DFT results

RPA@PBEsol run on LaIrFeB2 [#119] (remark: doubtful: it includes the strain energy of another functional's geometry) finished: energy of formation = -0.47 eV per atom
PET-OMAD-S (machine-learned potential) run on Li3LaAg4 [R-3m] finished: energy of formation = -0.14 eV per atom
GGA-PBEsol run on Fr3KBrCl3 [#38] finished: energy of formation = -1.88 eV per atom
MACE-MPA-0 (machine-learned potential) run on Al2SiSe [#166] finished: energy of formation = -0.18 eV per atom